Relaxed structures from a DFT study of these cases:
- an O vacancy with added S near the interface of amorphous HfO2 on amorphous In2O3
- an O vacancy near the interface of amorphous HfO2 on amorphous In2O3

They can include metastable forms and reference structures, such as a clean host or a free molecule. Learned potentials proposed many of the starting structures, and made any amorphous part.

A periodic cell (Hf40In52O157S, charge +3, net moment 1 μB), relaxed in HSE06:
250
Lattice="11 0 0 0 11 0 0 0 26.2338" pbc="T T T"
O 10.863 9.474 0.012
O 10.973 4.473 0.337
O 9.533 7.173 0.332
Hf 7.732 8.101 0.266
O 5.77 9.443 0.32
Hf 5.637 5.439 0.374
In 1.794 5.578 0.476
O 3.909 6.364 0.487
O 0.986 0.825 0.605
In 9.784 0.199 0.69
O 7.68 0.862 0.76
O 2.651 3.609 1.02
O 2.683 9.656 1.134
In 4.174 8.25 1.249
In 5.677 0.322 1.427
In 0.654 2.861 1.466
O 3.722 1.234 1.611
O 6.546 7.076 1.593
O 8.639 9.383 1.679
In 10.765 8.273 1.878
O 9.817 1.915 2.009
In 7.865 2.855 2.049
O 1.505 7.085 2.013
O 5.521 4.621 2.179
In 2.049 0.145 2.471
O 6.032 2.014 2.633
In 4.14 3.067 2.664
O 0.796 4.595 2.881
O 0.252 10.045 3.068
O 8.125 4.712 3.169
O 4.296 7.499 3.289
O 5.635 10.23 3.337
O 1.21 1.863 3.386
In 7.55 9.342 3.393
In 6.261 6.144 3.47
In 10.07 5.373 3.63
In 2.368 6.402 3.71
O 10.032 7.456 3.723
In 10.12 1.463 4.092
O 8.12 2.072 4.108
O 3.342 4.531 4.107
O 7.194 7.689 4.475
In 6.275 1.024 4.62
O 4.217 2.084 4.623
In 1.469 3.562 4.619
O 2.682 10.541 4.565
In 4.258 9.063 4.748
O 10.295 3.426 4.987
In 0.799 9.55 5.02
O 7.968 10.573 4.974
In 7.945 3.846 5.219
O 2.286 7.971 5.186
O 6.155 5.239 5.419
O 1.042 5.568 5.449
In 8.954 7.579 5.612
O 9.078 5.555 5.676
O 10.633 0.413 5.797
In 4.644 3.807 5.755
In 3.161 0.929 6.135
O 6.535 2.63 6.178
O 5.13 10.953 6.223
O 1.71 2.604 6.477
O 4.816 8.159 6.537
O 10.526 8.794 6.485
In 10.582 4.66 6.829
In 2.223 6.662 6.847
In 8.938 10.367 6.788
O 3.836 5.325 7.049
O 7.913 8.447 7.247
In 5.651 6.401 7.258
O 4.11 2.464 7.441
In 0.223 1.517 7.593
O 1.868 10.97 7.664
O 9.731 3.018 7.832
In 5.777 9.578 7.793
In 5.949 1.614 7.892
O 7.393 0.082 8.144
O 1.218 5.057 8.146
In 2.693 3.657 8.339
O 9.511 5.818 8.398
O 1.595 7.666 8.501
O 6.906 5.339 8.628
In 0.532 9.404 8.592
O 10.062 10.935 8.562
In 8.1 7.27 9.009
O 5.981 7.876 8.997
O 4.697 0.099 9.056
O 1.422 2.191 9.363
In 8.894 4.003 9.499
In 0.22 6.365 9.503
In 2.709 0.493 9.642
O 6.421 2.496 9.726
O 10.046 8.198 9.731
O 3.928 4.558 9.764
In 8.517 0.228 10.018
In 5.909 4.486 10.257
O 1.435 10.081 10.433
O 10.537 4.725 10.648
O 9.319 2.097 10.66
In 5.539 0.938 10.923
O 3.671 7.821 10.942
O 6.707 10.181 10.858
In 2.971 5.844 10.979
In 0.364 2.797 11.134
O 7.803 7.471 11.144
In 5.71 8.233 11.082
O 3.606 1.376 11.39
O 7.744 4.421 11.376
O 1.126 6.835 11.448
O 1.95 4.085 11.793
O 5.602 6.03 11.776
In 9.664 8.321 11.764
In 2.064 8.75 11.861
O 9.137 10.361 11.88
O 6.832 1.312 12.474
In 8.341 2.742 12.532
O 0.915 1.485 12.807
In 0.213 5.405 12.78
In 7.564 6.074 12.759
In 2.929 2.532 13.004
O 10.267 3.614 13.049
O 0.247 8.965 13.132
S 4.062 5.708 13.229
O 9.53 6.795 13.227
O 5.959 8.767 13.158
In 7.299 10.39 13.158
O 4.587 4.163 13.275
In 10.467 10.9 13.411
O 3.25 9.154 13.513
O 9.28 1.503 14.056
O 7.298 3.436 14.328
O 1.691 3.803 14.372
O 8.929 9.411 14.529
O 3.74 1.19 14.569
O 6.608 6.036 14.631
Hf 0.171 2.548 14.651
O 0.758 6.329 14.659
Hf 4.729 8.313 14.743
In 2.371 10.554 14.759
O 6.962 0.324 15.145
Hf 5.618 4.203 15.128
Hf 10.534 7.993 15.056
O 0.56 0.468 15.188
Hf 2.353 5.413 15.557
O 1.302 8.831 15.593
Hf 8.079 2.103 15.718
O 9.757 3.501 15.756
O 6.437 8.487 15.792
O 3.723 3.921 15.963
O 3.453 7.136 15.977
O 4.018 9.796 15.985
Hf 5.026 0.667 16.197
O 9.201 6.424 16.193
O 6.028 2.548 16.396
Hf 8.144 9.961 16.455
O 9.246 0.701 16.625
O 1.011 2.395 16.641
Hf 7.239 6.802 16.561
O 10.041 9.097 16.823
O 5.873 5.26 16.857
Hf 9.459 4.679 17.329
Hf 2.312 8.481 17.293
O 1.778 5.02 17.36
Hf 0.193 0.758 17.451
O 6.33 10.704 17.477
O 3.716 1.135 17.616
O 8.155 3.146 17.589
Hf 2.673 3.059 17.707
O 7.866 8.314 17.801
O 1.56 10.325 17.841
O 0.776 7.436 18.067
Hf 6.411 3.903 18.215
O 7.774 5.563 18.341
O 4.51 3.394 18.599
O 10.698 4.432 18.792
O 8.582 10.303 18.81
Hf 9.999 8.573 18.855
O 1.582 1.615 18.972
O 10.155 1.529 19.062
O 3.277 9.001 19.053
Hf 6.642 9.644 19.127
Hf 2.997 0.082 19.394
Hf 1.272 5.804 19.393
O 5.896 7.806 19.357
O 3.194 6.277 19.542
O 2.205 3.857 19.62
O 9.066 7.232 19.962
O 5.013 10.627 19.957
Hf 0.295 2.892 20.159
O 6.187 4.447 20.191
Hf 7.186 6.408 20.309
O 10.578 9.891 20.252
Hf 8.998 0.554 20.443
Hf 4.066 7.686 20.482
O 7.246 1.782 20.602
Hf 4.151 3.598 20.573
O 0.503 7.412 20.574
O 3.742 1.634 20.781
O 7.262 10.212 21.051
O 0.35 4.869 21.168
O 2.002 10.681 21.198
O 8.494 5.091 21.312
O 9.643 2.418 21.37
O 5.489 6.686 21.503
Hf 5.689 0.723 21.575
Hf 0.882 9.054 21.743
Hf 7.485 3.467 21.883
Hf 9.952 6.486 21.87
O 1.17 2.423 21.971
O 3.247 4.667 21.985
O 2.8 8.054 22.009
O 7.82 7.524 22.065
O 5.417 2.794 22.188
O 9.356 0.066 22.389
O 10.039 8.471 22.647
Hf 2.514 1.026 22.824
O 4.289 10.907 22.756
Hf 8.075 9.515 22.912
Hf 1.369 4.389 23.004
O 0.75 6.435 23.119
O 6.46 4.787 23.184
Hf 10.249 1.715 23.325
Hf 6.423 6.816 23.415
O 6.811 0.307 23.521
O 8.249 2.786 23.579
O 6.156 8.844 23.631
Hf 4.457 4.361 23.654
O 0.845 0.548 23.817
O 3.019 2.782 23.821
O 1.168 8.998 23.835
O 9.347 6.209 23.94
O 4.523 6.412 23.936
O 10.804 3.588 23.959
Hf 2.605 7.278 23.996
O 2.508 5.178 24.51
Hf 5.015 10.276 24.568
Hf 10.472 7.84 24.718
O 8.574 8.947 24.806
O 3.138 0.41 24.882
O 3.506 8.88 24.968
O 9.357 1.077 25.058
Hf 7.422 1.723 25.131
In 9.407 4.604 25.26
O 6.894 6.545 25.4
O 4.987 3.843 25.541
O 5.474 1.085 25.599
O 1.257 7.281 25.588
Hf 1.741 10.105 25.555
In 3.53 2.216 25.895
O 7.814 3.584 26.223

A periodic cell (Hf40In52O157S, charge +2), relaxed in HSE06:
250
Lattice="11 0 0 0 11 0 0 0 26.2338" pbc="T T T"
O 10.863 9.475 0.013
O 10.974 4.485 0.344
O 9.521 7.168 0.322
Hf 7.721 8.106 0.251
O 5.777 9.454 0.302
Hf 5.603 5.465 0.374
In 1.789 5.6 0.483
O 3.89 6.407 0.503
O 0.987 0.824 0.614
In 9.791 0.206 0.685
O 7.684 0.867 0.761
O 2.649 3.626 1.024
O 2.706 9.65 1.138
In 4.226 8.27 1.321
In 5.678 0.336 1.417
In 0.659 2.87 1.471
O 3.718 1.246 1.612
O 6.51 7.115 1.613
O 8.637 9.373 1.671
In 10.74 8.273 1.881
O 9.817 1.927 2.008
O 1.48 7.087 2.036
In 7.861 2.855 2.051
O 5.503 4.642 2.182
In 2.048 0.137 2.474
O 6.027 2.024 2.64
In 4.135 3.071 2.673
O 0.789 4.602 2.9
O 0.233 10.047 3.063
O 8.102 4.704 3.188
O 4.29 7.498 3.348
O 5.626 10.214 3.288
O 1.212 1.87 3.382
In 7.526 9.31 3.372
In 6.246 6.128 3.502
In 10.049 5.368 3.638
In 2.353 6.407 3.733
O 9.997 7.452 3.727
In 10.123 1.471 4.086
O 8.114 2.061 4.118
O 3.349 4.526 4.123
O 7.163 7.682 4.495
In 6.261 0.988 4.619
O 4.216 2.061 4.635
In 1.468 3.562 4.632
O 2.646 10.535 4.555
In 4.255 9.057 4.835
O 10.291 3.433 4.986
In 0.777 9.552 5.02
O 7.937 10.546 4.955
O 2.276 7.981 5.212
In 7.946 3.816 5.253
O 6.166 5.205 5.482
O 1.075 5.573 5.473
In 8.921 7.574 5.632
O 9.073 5.549 5.68
O 10.609 0.424 5.795
In 4.642 3.773 5.774
In 3.132 0.91 6.133
O 5.055 10.802 6.136
O 6.518 2.57 6.198
O 1.708 2.594 6.475
O 10.49 8.807 6.476
O 4.769 8.041 6.622
In 10.601 4.684 6.838
In 8.914 10.384 6.773
In 2.279 6.669 6.874
O 3.836 5.256 7.106
O 7.896 8.45 7.274
In 5.652 6.296 7.404
O 4.091 2.431 7.472
In 0.204 1.539 7.6
O 1.825 10.969 7.651
O 9.713 3.047 7.814
In 5.777 9.517 7.809
In 5.924 1.594 7.944
O 7.364 0.083 8.082
O 1.238 5.051 8.162
In 2.73 3.679 8.41
O 9.53 5.856 8.378
O 1.571 7.68 8.483
In 0.485 9.402 8.575
O 10.03 10.951 8.56
O 6.916 5.201 8.817
O 4.67 0.036 9.003
In 8.126 7.268 9.044
O 6.014 7.78 9.023
O 1.427 2.208 9.371
In 8.841 4.051 9.474
In 0.262 6.355 9.528
In 2.686 0.464 9.612
O 10.042 8.179 9.74
O 6.381 2.383 9.804
O 3.969 4.638 9.842
In 8.472 0.261 10.02
O 1.4 10.06 10.408
In 5.85 4.292 10.495
O 9.316 2.13 10.629
O 10.498 4.745 10.644
O 6.723 10.133 10.673
O 3.724 7.828 10.915
In 5.496 0.817 10.981
In 0.364 2.84 11.135
In 5.753 8.268 11.095
In 3.045 5.849 11.194
O 7.804 7.436 11.196
O 3.561 1.256 11.367
O 7.707 4.407 11.431
O 1.165 6.849 11.47
O 1.969 4.128 11.807
In 9.714 8.335 11.767
In 2.102 8.774 11.843
O 9.15 10.352 11.864
O 5.522 6.073 12.137
O 6.951 1.182 12.379
In 8.357 2.697 12.528
O 0.942 1.531 12.794
In 0.298 5.4 12.84
In 7.749 6.026 12.778
In 3.054 2.555 13
O 10.261 3.639 13.037
O 4.885 3.494 13.064
O 5.934 8.917 13.115
O 0.277 9.002 13.124
O 9.644 6.822 13.225
In 7.399 10.376 13.253
In 10.533 10.943 13.337
S 4.386 6.204 13.358
O 3.238 9.33 13.465
O 9.305 1.483 14.049
O 7.383 3.389 14.297
O 1.664 3.865 14.345
O 3.719 1.167 14.635
Hf 0.179 2.571 14.64
O 6.864 5.92 14.589
O 8.926 9.38 14.551
O 0.811 6.366 14.682
Hf 4.676 8.437 14.68
Hf 5.572 4.153 14.808
In 2.332 10.606 14.794
Hf 10.552 7.997 15.074
O 6.962 0.329 15.165
O 0.52 0.491 15.183
Hf 2.405 5.407 15.575
O 1.294 8.867 15.593
Hf 8.064 2.121 15.721
O 6.405 8.471 15.718
O 9.773 3.506 15.769
O 3.716 3.895 15.898
O 3.436 7.173 15.92
O 3.939 9.813 16.063
Hf 5.011 0.701 16.205
O 9.256 6.461 16.204
O 5.996 2.567 16.316
Hf 7.218 6.794 16.461
Hf 8.141 9.969 16.47
O 9.229 0.71 16.643
O 1.015 2.391 16.625
O 5.801 5.323 16.704
O 10.057 9.141 16.847
Hf 9.438 4.706 17.313
Hf 2.346 8.517 17.263
Hf 0.173 0.757 17.437
O 1.803 5.027 17.36
O 6.319 10.696 17.478
O 8.099 3.193 17.556
O 3.721 1.153 17.652
Hf 2.66 3.052 17.69
O 7.834 8.321 17.764
O 1.564 10.346 17.838
Hf 6.316 3.988 18.046
O 0.8 7.451 18.06
O 7.718 5.602 18.27
O 4.472 3.431 18.569
O 10.687 4.449 18.775
Hf 10.011 8.568 18.844
O 8.576 10.293 18.82
O 1.564 1.621 18.968
O 10.139 1.538 19.055
O 3.255 8.996 19.073
Hf 6.636 9.636 19.117
Hf 2.987 0.089 19.388
Hf 1.27 5.816 19.375
O 5.879 7.809 19.366
O 2.186 3.861 19.613
O 3.2 6.255 19.565
O 9.065 7.207 19.93
O 5.002 10.624 19.953
Hf 0.286 2.903 20.143
O 6.182 4.448 20.114
O 10.581 9.889 20.245
Hf 7.173 6.388 20.257
Hf 8.992 0.555 20.438
Hf 4.154 3.625 20.545
Hf 4.062 7.68 20.486
O 7.251 1.763 20.627
O 0.496 7.417 20.571
O 3.745 1.652 20.76
O 7.248 10.208 21.05
O 0.337 4.881 21.163
O 1.997 10.693 21.208
O 8.476 5.097 21.299
O 9.639 2.427 21.363
O 5.489 6.658 21.497
Hf 5.673 0.729 21.552
Hf 0.878 9.06 21.737
Hf 7.475 3.465 21.859
Hf 9.934 6.495 21.85
O 1.158 2.433 21.971
O 3.236 4.662 21.983
O 7.817 7.531 22.041
O 2.794 8.053 22.013
O 5.41 2.814 22.163
O 9.354 0.07 22.384
O 10.032 8.476 22.64
Hf 2.503 1.037 22.825
O 4.284 10.928 22.759
Hf 8.063 9.517 22.897
Hf 1.357 4.404 22.995
O 0.729 6.444 23.126
O 6.461 4.777 23.192
Hf 10.245 1.725 23.311
Hf 6.435 6.805 23.394
O 6.809 0.298 23.532
O 8.238 2.775 23.558
Hf 4.454 4.365 23.643
O 6.15 8.834 23.625
O 0.84 0.559 23.818
O 3.019 2.787 23.827
O 1.158 9.004 23.832
O 9.321 6.217 23.931
O 4.527 6.414 23.934
O 10.794 3.599 23.959
Hf 2.606 7.285 23.994
O 2.5 5.189 24.505
Hf 5.017 10.281 24.561
Hf 10.467 7.844 24.705
O 8.57 8.949 24.801
O 3.133 0.413 24.892
O 3.502 8.893 24.942
O 9.361 1.085 25.054
Hf 7.428 1.723 25.12
In 9.406 4.619 25.263
O 6.877 6.549 25.406
O 4.97 3.867 25.547
O 5.473 1.101 25.597
O 1.255 7.298 25.59
Hf 1.752 10.091 25.559
In 3.526 2.225 25.895
O 7.825 3.578 26.219

A periodic cell (Hf40In52O157S, charge +1, net moment 1 μB), relaxed in HSE06:
250
Lattice="11 0 0 0 11 0 0 0 26.2338" pbc="T T T"
O 10.861 9.476 0.013
Hf 7.724 8.106 0.248
O 10.965 4.485 0.338
O 9.522 7.168 0.321
O 5.775 9.455 0.303
Hf 5.6 5.468 0.36
In 1.782 5.595 0.487
O 3.885 6.404 0.503
O 0.985 0.827 0.609
In 9.788 0.205 0.684
O 7.683 0.862 0.757
O 2.647 3.621 1.018
O 2.698 9.656 1.134
In 4.215 8.273 1.303
In 5.679 0.337 1.417
In 0.654 2.868 1.465
O 3.72 1.246 1.611
O 6.512 7.111 1.598
O 8.638 9.376 1.669
In 10.749 8.275 1.878
O 9.814 1.923 2.007
In 7.864 2.865 2.047
O 1.485 7.086 2.034
O 5.514 4.641 2.165
In 2.048 0.143 2.47
O 6.033 2.028 2.631
In 4.141 3.077 2.664
O 0.794 4.591 2.878
O 0.244 10.044 3.064
O 8.118 4.715 3.174
O 4.298 7.514 3.33
O 5.637 10.227 3.293
O 1.209 1.87 3.377
In 7.541 9.331 3.379
In 6.266 6.135 3.481
In 10.069 5.367 3.637
In 2.372 6.421 3.729
O 10.004 7.447 3.711
In 10.122 1.478 4.092
O 8.117 2.078 4.114
O 3.353 4.537 4.105
O 7.184 7.69 4.479
O 2.663 10.552 4.548
In 6.268 1.008 4.621
O 4.223 2.08 4.623
In 1.477 3.566 4.622
In 4.269 9.08 4.815
O 10.297 3.445 4.974
In 0.799 9.571 5.027
O 7.956 10.566 4.957
In 7.949 3.836 5.248
O 2.294 7.992 5.203
O 6.174 5.213 5.435
O 1.071 5.584 5.438
In 8.947 7.581 5.617
O 9.082 5.556 5.685
O 10.62 0.426 5.793
In 4.648 3.793 5.766
In 3.148 0.926 6.136
O 5.074 10.841 6.135
O 6.53 2.589 6.192
O 1.712 2.587 6.457
O 10.512 8.808 6.463
O 4.804 8.092 6.587
In 10.61 4.686 6.836
In 8.926 10.38 6.783
In 2.279 6.664 6.856
O 3.863 5.293 7.067
In 5.672 6.349 7.35
O 7.935 8.444 7.261
O 4.104 2.454 7.449
In 0.226 1.526 7.607
O 1.844 10.96 7.645
O 9.737 3.032 7.8
In 5.775 9.546 7.823
In 5.939 1.615 7.938
O 7.372 0.085 8.096
O 1.263 5.051 8.117
In 2.741 3.676 8.422
O 9.591 5.835 8.408
O 1.602 7.685 8.464
In 0.499 9.392 8.586
O 10.038 10.939 8.561
O 6.961 5.259 8.683
O 4.684 0.071 8.993
In 8.158 7.252 9.024
O 6.034 7.813 8.996
O 1.449 2.19 9.365
In 8.949 4.023 9.497
In 0.347 6.342 9.549
In 2.7 0.444 9.626
O 10.099 8.156 9.739
O 6.391 2.428 9.781
O 3.968 4.614 9.806
In 8.477 0.251 10.042
In 5.927 4.406 10.352
O 1.408 10.049 10.417
O 9.367 2.1 10.635
O 10.608 4.707 10.635
O 6.699 10.143 10.732
O 3.708 7.848 10.898
In 5.508 0.873 10.978
In 5.74 8.211 11.094
In 0.423 2.806 11.165
O 7.851 7.478 11.152
In 3.213 5.817 11.282
O 3.563 1.23 11.383
O 7.809 4.403 11.354
O 1.232 6.803 11.491
O 2.031 4.087 11.828
O 5.627 6.03 11.762
In 9.732 8.315 11.764
In 2.106 8.746 11.854
O 9.156 10.334 11.864
O 6.983 1.203 12.363
In 8.378 2.726 12.523
In 7.66 6.045 12.712
O 0.946 1.494 12.828
In 0.325 5.392 12.842
In 3.049 2.535 13.021
O 10.291 3.626 13.033
O 4.866 3.453 13.144
O 5.918 8.859 13.137
O 0.272 8.988 13.14
O 9.617 6.791 13.211
In 7.355 10.354 13.202
In 10.494 10.923 13.373
O 3.225 9.31 13.491
S 4.087 6.153 13.611
O 9.297 1.496 14.054
O 7.384 3.423 14.293
O 1.646 3.873 14.378
O 8.903 9.39 14.533
O 3.678 1.155 14.648
O 6.826 5.953 14.566
Hf 0.177 2.569 14.651
O 0.776 6.357 14.717
Hf 4.646 8.405 14.705
Hf 5.555 4.173 14.812
In 2.305 10.584 14.808
O 6.936 0.33 15.141
Hf 10.533 7.981 15.063
O 0.496 0.482 15.211
Hf 2.408 5.435 15.576
O 1.268 8.853 15.614
Hf 8.043 2.126 15.703
O 6.389 8.476 15.739
O 9.764 3.504 15.774
O 3.683 3.883 15.965
O 3.415 7.206 16.108
O 3.93 9.82 16.063
Hf 4.984 0.702 16.196
O 9.238 6.459 16.208
O 5.982 2.573 16.31
Hf 7.204 6.792 16.445
Hf 8.111 9.971 16.445
O 9.197 0.71 16.641
O 0.998 2.392 16.644
O 5.788 5.332 16.714
O 10.025 9.144 16.831
Hf 9.429 4.703 17.313
Hf 2.306 8.509 17.302
Hf 0.15 0.762 17.439
O 1.781 5.039 17.386
O 8.084 3.196 17.55
O 6.305 10.702 17.468
O 3.704 1.154 17.656
Hf 2.651 3.08 17.676
O 7.826 8.323 17.773
O 1.541 10.364 17.854
Hf 6.301 3.985 18.042
O 0.749 7.458 18.096
O 7.705 5.602 18.271
O 4.467 3.413 18.588
O 10.663 4.441 18.794
Hf 9.958 8.573 18.819
O 8.553 10.302 18.824
O 1.541 1.625 18.988
O 10.115 1.541 19.062
O 3.225 9.006 19.112
Hf 6.617 9.647 19.109
Hf 2.964 0.105 19.382
Hf 1.254 5.808 19.38
O 5.866 7.821 19.383
O 2.176 3.862 19.632
O 3.185 6.253 19.579
O 9.07 7.189 19.93
O 4.992 10.653 19.939
Hf 0.274 2.899 20.146
O 6.175 4.448 20.117
Hf 7.167 6.386 20.245
O 10.557 9.871 20.242
Hf 8.979 0.553 20.44
Hf 4.05 7.676 20.495
O 7.241 1.763 20.63
Hf 4.137 3.627 20.55
O 0.508 7.394 20.615
O 3.721 1.655 20.786
O 7.229 10.21 21.055
O 0.323 4.872 21.181
O 1.977 10.696 21.217
O 8.461 5.1 21.307
O 9.626 2.426 21.37
Hf 5.658 0.732 21.547
O 5.484 6.646 21.502
Hf 0.865 9.056 21.732
Hf 9.93 6.491 21.85
Hf 7.467 3.464 21.857
O 1.138 2.426 21.986
O 3.225 4.669 21.995
O 7.81 7.54 22.034
O 2.794 8.05 22.032
O 5.402 2.815 22.167
O 9.348 0.065 22.386
O 10.027 8.473 22.644
Hf 2.497 1.031 22.821
O 4.281 10.917 22.757
Hf 8.056 9.514 22.895
Hf 1.348 4.399 23.004
O 6.458 4.77 23.203
O 0.712 6.432 23.157
Hf 10.243 1.723 23.309
Hf 6.438 6.798 23.386
O 6.804 0.293 23.54
O 8.232 2.771 23.558
Hf 4.449 4.362 23.645
O 6.147 8.827 23.632
O 0.837 0.554 23.828
O 3.013 2.784 23.828
O 1.153 8.998 23.833
O 9.301 6.217 23.93
O 4.53 6.409 23.948
O 10.785 3.593 23.968
Hf 2.605 7.281 24.002
O 2.497 5.185 24.515
Hf 5.016 10.279 24.56
Hf 10.466 7.835 24.703
O 8.57 8.95 24.8
O 3.133 0.409 24.888
O 3.5 8.888 24.95
O 9.359 1.084 25.054
Hf 7.425 1.718 25.117
In 9.395 4.617 25.258
O 6.882 6.548 25.402
O 4.967 3.86 25.546
O 5.469 1.1 25.598
O 1.254 7.301 25.599
Hf 1.744 10.093 25.55
In 3.522 2.221 25.892
O 7.821 3.575 26.216

A periodic cell (Hf40In52O157S), relaxed in HSE06:
250
Lattice="11 0 0 0 11 0 0 0 26.2338" pbc="T T T"
O 10.854 9.476 0.014
Hf 7.726 8.104 0.244
O 10.955 4.484 0.339
Hf 5.612 5.456 0.345
O 9.523 7.164 0.316
O 5.769 9.454 0.308
In 1.782 5.584 0.481
O 3.89 6.384 0.496
O 0.98 0.83 0.607
In 9.779 0.203 0.684
O 7.676 0.861 0.755
O 2.644 3.612 1.015
O 2.684 9.66 1.13
In 4.191 8.267 1.264
In 5.678 0.335 1.42
In 0.646 2.864 1.465
O 3.722 1.244 1.614
O 6.524 7.096 1.578
O 8.64 9.38 1.664
In 10.767 8.273 1.87
O 9.807 1.916 2.011
In 7.864 2.878 2.047
O 1.5 7.079 2.023
O 5.53 4.633 2.151
In 2.046 0.148 2.466
O 6.038 2.027 2.626
In 4.148 3.084 2.66
O 0.805 4.579 2.864
O 0.263 10.03 3.066
O 8.139 4.729 3.161
O 4.309 7.53 3.294
O 5.654 10.242 3.308
O 1.202 1.866 3.375
In 7.564 9.356 3.386
In 6.285 6.148 3.453
In 10.093 5.36 3.641
In 2.391 6.43 3.72
O 10.024 7.439 3.693
In 10.115 1.485 4.105
O 8.118 2.108 4.113
O 3.356 4.551 4.091
O 7.218 7.697 4.458
O 2.692 10.569 4.543
In 6.281 1.038 4.623
O 4.228 2.109 4.615
In 1.489 3.564 4.616
In 4.285 9.103 4.77
O 10.307 3.453 4.969
In 0.833 9.587 5.033
O 7.997 10.596 4.951
In 7.945 3.871 5.244
O 2.319 7.996 5.188
O 6.174 5.232 5.377
O 1.064 5.59 5.411
In 8.987 7.588 5.594
O 9.099 5.564 5.693
O 10.642 0.423 5.789
In 4.651 3.823 5.766
In 3.172 0.947 6.142
O 6.538 2.625 6.182
O 5.114 10.919 6.151
O 1.722 2.574 6.441
O 4.861 8.173 6.529
O 10.555 8.801 6.453
In 10.621 4.679 6.842
In 2.273 6.654 6.838
In 8.954 10.371 6.79
O 3.894 5.347 7.038
O 7.993 8.435 7.241
In 5.697 6.425 7.271
O 4.119 2.49 7.439
In 0.261 1.503 7.616
O 1.873 10.946 7.639
O 9.778 3.003 7.793
In 5.789 9.59 7.826
In 5.956 1.626 7.911
O 7.399 0.09 8.095
O 1.295 5.04 8.086
In 2.759 3.672 8.462
O 6.997 5.322 8.505
O 9.652 5.795 8.451
O 1.648 7.68 8.453
In 0.526 9.373 8.595
O 10.062 10.921 8.564
O 6.061 7.859 8.949
O 4.702 0.106 8.982
In 8.194 7.227 8.997
O 1.478 2.163 9.369
In 9.083 3.969 9.531
In 2.723 0.416 9.642
In 0.438 6.324 9.579
O 6.44 2.446 9.739
O 10.163 8.124 9.73
O 3.995 4.577 9.81
In 8.491 0.243 10.057
In 6.021 4.473 10.176
O 1.436 10.021 10.424
O 10.73 4.66 10.634
O 9.431 2.064 10.653
O 6.687 10.161 10.753
O 3.726 7.826 10.906
In 5.53 0.929 10.968
O 7.905 7.525 11.104
In 5.757 8.18 11.059
In 0.49 2.767 11.206
O 7.892 4.395 11.283
O 3.579 1.203 11.396
In 3.421 5.763 11.399
O 5.728 6.025 11.518
O 1.28 6.767 11.524
In 9.771 8.296 11.753
O 2.098 4.041 11.859
In 2.128 8.7 11.864
O 9.163 10.312 11.862
O 7.022 1.212 12.341
In 8.393 2.751 12.523
In 7.607 6.06 12.631
O 0.954 1.46 12.869
In 0.369 5.378 12.862
In 3.059 2.508 13.044
O 10.311 3.618 13.031
O 5.897 8.816 13.137
O 4.871 3.411 13.166
O 9.605 6.771 13.193
O 0.27 8.983 13.162
In 7.317 10.33 13.163
In 10.456 10.91 13.402
O 3.213 9.307 13.507
S 3.931 6.136 13.767
O 9.285 1.509 14.062
O 7.371 3.446 14.285
O 1.603 3.898 14.413
O 6.821 5.975 14.529
O 8.87 9.401 14.522
O 3.633 1.15 14.664
Hf 0.163 2.568 14.665
Hf 4.606 8.373 14.713
Hf 5.524 4.213 14.788
O 0.715 6.347 14.774
In 2.27 10.566 14.818
O 6.901 0.335 15.122
Hf 10.509 7.973 15.055
O 0.465 0.474 15.24
Hf 2.372 5.468 15.609
O 1.242 8.84 15.634
Hf 8.008 2.137 15.688
O 6.364 8.479 15.743
O 9.742 3.505 15.784
O 3.637 3.886 16.007
O 3.907 9.824 16.066
Hf 4.952 0.702 16.191
O 9.218 6.463 16.221
O 5.952 2.583 16.303
O 3.392 7.22 16.271
Hf 7.185 6.792 16.413
Hf 8.074 9.978 16.424
O 9.155 0.715 16.643
O 0.969 2.393 16.664
O 5.771 5.345 16.699
O 9.992 9.157 16.823
Hf 9.408 4.704 17.32
Hf 2.264 8.509 17.338
Hf 0.114 0.762 17.442
O 1.744 5.038 17.448
O 8.054 3.203 17.547
O 6.282 10.706 17.462
O 3.681 1.155 17.666
Hf 2.625 3.097 17.677
O 7.802 8.327 17.775
O 1.511 10.382 17.873
Hf 6.268 3.989 18.022
O 0.7 7.463 18.134
O 7.675 5.604 18.267
O 4.444 3.411 18.601
O 10.621 4.434 18.824
Hf 9.907 8.576 18.797
O 8.522 10.309 18.834
O 1.508 1.626 19.009
O 10.081 1.541 19.071
Hf 6.59 9.655 19.102
O 3.184 9.011 19.157
Hf 2.934 0.117 19.379
Hf 1.232 5.796 19.396
O 5.846 7.83 19.401
O 3.169 6.234 19.616
O 2.152 3.853 19.667
O 9.067 7.171 19.926
O 4.973 10.675 19.927
O 6.161 4.446 20.113
Hf 0.249 2.895 20.154
Hf 7.154 6.382 20.227
O 10.528 9.853 20.24
Hf 8.955 0.549 20.445
Hf 4.033 7.669 20.506
O 7.222 1.762 20.637
Hf 4.111 3.637 20.554
O 0.512 7.373 20.66
O 3.695 1.661 20.805
O 7.2 10.213 21.062
O 0.297 4.863 21.208
O 1.952 10.702 21.231
O 8.437 5.104 21.316
O 9.6 2.426 21.38
Hf 5.632 0.737 21.537
O 5.475 6.629 21.505
Hf 0.846 9.054 21.728
Hf 7.45 3.464 21.857
Hf 9.917 6.488 21.851
O 1.107 2.418 22.008
O 3.204 4.672 22.014
O 7.798 7.55 22.026
O 2.79 8.05 22.051
O 5.384 2.819 22.171
O 9.337 0.061 22.391
O 10.017 8.47 22.65
Hf 2.482 1.026 22.823
O 4.272 10.91 22.758
Hf 8.043 9.51 22.895
Hf 1.331 4.394 23.019
O 6.448 4.761 23.218
O 0.69 6.423 23.192
Hf 10.232 1.722 23.31
Hf 6.434 6.791 23.375
O 6.796 0.286 23.557
O 8.216 2.766 23.559
Hf 4.439 4.358 23.647
O 6.138 8.819 23.639
O 0.825 0.55 23.846
O 2.998 2.78 23.835
O 1.147 8.995 23.833
O 9.277 6.216 23.928
O 10.766 3.589 23.984
O 4.525 6.404 23.954
Hf 2.6 7.277 24.007
O 2.487 5.181 24.528
Hf 5.013 10.278 24.559
Hf 10.464 7.826 24.699
O 8.568 8.951 24.799
O 3.129 0.402 24.886
O 3.497 8.88 24.964
O 9.35 1.086 25.06
Hf 7.414 1.714 25.116
In 9.382 4.624 25.263
O 6.883 6.55 25.391
O 4.961 3.847 25.545
Hf 1.73 10.093 25.543
O 5.459 1.096 25.602
O 1.253 7.308 25.609
In 3.514 2.213 25.893
O 7.805 3.586 26.219
